First-principles data

amorphous HfO2 and amorphous SiO2 between TiN(001) electrodes with 1.7 more O per nm², O atom (bonded to 3 Hf at 2.05 to 2.25 Å; 2.9 Å from the defect's centre; 4.3 Å into the amorphous HfO2 from the electrode's outer plane) at interstitial O (2.0 Å into the amorphous HfO2 from the electrode's outer plane) in a stack by LAK ΔSCF on r2SCAN geometries (remark: atoms' shifts narrowly missed their lab check; one small model of the interface; includes a wider rearrangement of the stack; atoms move off their sites; the shift's zero is unsure by a few tenths of an eV) -> core-level O 1s binding-energy shift (relative to the mean line 3 to 5.5 Å from the metal in the amorphous HfO2 without the defect) -0.28 eV
FeSi-type PdAl, (110) surface orientation, in-plane transport direction orthogonal to [001], no grain boundaries, purely diffuse surface scattering by r2SCAN + a Boltzmann size-effect model (remark: not checked against measurements; its bulk resistivity comes from a calculation that missed its lab check; leaves out conduction by topological surface states) -> thin-film resistivity at 295 K (5 nm thick) 25.2 μΩ cm, thin-film resistivity at 295 K (10 nm thick) 19.5 μΩ cm, thin-film resistivity at 295 K (20 nm thick) 16.3 μΩ cm